Simulation summary

orthorhombic Y₂FeIrGa₄ (No. 38), (110) facet, 8.9 Å film
functional: r2SCAN+rVV10
remark: not the ground state
work function: 4.00 eV

CaRhBi (Pnma), (010) surface, 9.3 Å film
functional: r2SCAN+SOC
work function: 3.55 eV

Sr₃AgIn, slab cut parallel to the (001) plane, about 11 Å thick ({110} on the underlying tetragonal axes)
functional: HISS
work function: 2.97 eV

tetragonal Ca₂MgCu₄ (No. 140), (101) facet, 15.0 Å film
functional: r²SCAN
work function: 3.39 eV

tetragonal YbAg₂Si₂ (No. 139), (100) facet, 4.1 Å film
functional: r²SCAN
work function: 3.97 eV

CrRh (P4/mmm), (110) surface, 5.5 Å film
functional: BLYP
work function: 4.37 eV

TiPtSi2 (Pmn21), (010) surface, 16.7 Å film
functional: r2SCAN+SOC
work function: 4.00 eV

tetragonal ordered Hf₀.₈Zr₀.₂C (No. 139), (110) facet, 6.9 Å film
functional: HSE
work function: 3.84 eV

MnNi₅, slab cut parallel to the (101̄0) plane, about 7 Å thick ({11-20} on the underlying hexagonal axes), with Pt for the outermost Ni
functional: BLYP
work function: 5.04 eV

monoclinic BaPtAuBiSb (No. 11), (010) facet, 9.6 Å film
functional: GGA-PBEsol
work function: 3.73 eV

orthorhombic YZr₂Ga (No. 63), (110) facet, 8.3 Å film
functional: GGA-PBEsol
work function: 3.22 eV

monoclinic Zr₄Zn₂S (No. 12), (100) facet, 13.3 Å film
functional: r²SCAN
work function: 3.69 eV

monoclinic VMo₄ (No. 12), (100) facet, 12.6 Å film
functional: MS-PBEl
work function: 3.96 eV

cubic MnRh₂Ga (No. 225), (110) facet, 6.3 Å film
functional: r²SCAN
work function: 4.55 eV

tetragonal LaPdBi₂ (No. 129), (100) facet, 9.3 Å film
functional: BLYP
work function: 3.12 eV

orthorhombic CuZn₃Ga (No. 63), (100) facet, 4.3 Å film
functional: r²SCAN
work function: 4.55 eV